When MgGeTeO6 (space group P42nm) is calculated with r²SCAN, the incompressibility is 198 GPa.
When CuLi<sub>2</sub>BN<sub>2</sub> (space group P4<sub>2</sub>/mnm) is calculated with r2SCAN+rVV10, the incompressibility is 105 GPa.
We ran r²SCAN on ZrSc<sub>4</sub>N<sub>5</sub> (space group I4/m) and found that its incompressibility is 225 GPa.
We ran r2SCAN+rVV10 on Nb<sub>3</sub>TiAg<sub>8</sub>Sr<sub>3</sub>O<sub>13</sub> (space group C2) and found that its incompressibility is 126 GPa.